First-principles data

Crystal; Symmetry; System; Theory; Remark; Result
ZrNb3O6; R-3; -; HSE06 with spin–orbit coupling; -; undoped Seebeck coefficient at 900 K in the density-of-states scattering model 623 μV/K
tetragonal Sr₂CaWO₆; -; n-type carriers; HSE06 with spin–orbit coupling; -; "S at carrier concentration 1e+18 cm⁻³ and T = 600 K -700 μV/K; S at carrier concentration 1e+19 cm⁻³ and T = 600 K -502 μV/K; S at carrier concentration 1e+20 cm⁻³ and T = 600 K -307 μV/K; S at carrier concentration 1e+21 cm⁻³ and T = 600 K -137 μV/K"
CaCo2As2; I4/mmm; -; DFT-r2SCAN; -; "upper limit of the phonon spectrum 280 cm⁻¹; arithmetic mean of the phonon frequencies 187 cm⁻¹; Debye temperature from the first moment of the phonon density of states 358 K; maximum phonon gap width Δω_max 0 cm⁻¹; zero-point vibrational energy (ZPVE) 34.7 meV per atom; cv at 298 K 0.376 J/g·K"
SrZn₂As₂; P3̄m1; -; DFT-r2SCAN; -; "square root of the per-axis mean-square displacement (MSD) of Sr at 0 K 0.043 angstrom; square root of the per-axis mean-square displacement (MSD) of Zn at 0 K 0.049 angstrom; square root of the per-axis mean-square displacement (MSD) of As at 0 K 0.041 angstrom"
BaCa₂Y₆O₁₂; P6̄; hole-type charge carriers; HSE06 with spin–orbit coupling; The holes are so heavy that they may hop rather than move in bands, which the calculation assumes; "S at carrier concentration 1e+18 cm⁻³ and T = 600 K 814 μV/K; S at carrier concentration 1e+19 cm⁻³ and T = 600 K 615 μV/K; S at carrier concentration 1e+20 cm⁻³ and T = 600 K 417 μV/K; S at carrier concentration 1e+21 cm⁻³ and T = 600 K 220 μV/K"
SrMg₂V₂O₈; I4₁cd; evaluated at temperature T = 600 K; DFT-r2SCAN; -; "phonon frequency below which 50% of the heat is carried 54 cm⁻¹; phonon frequency below which 90% of the heat is carried 329 cm⁻¹"
SrNiTeO₆; P312; -; r2SCAN+U; -; low-frequency dielectric constant 9.9
SrMn₂(P₂O₇)₂; P1̄; evaluated at temperature T = 300 K; r2SCAN+U; -; "phononic part of the thermal conductivity 2.7 W/(m K); κ_lat without phonon-isotope scattering 2.7 W/(m K); κL at 100 nm grain size 2.3 W/(m K); lattice thermal diffusivity αL 1.2 mm²/s; CV per unit volume 2.19 MJ/(m³ K); Cv-weighted anharmonic phonon linewidth as % of frequency 2.3"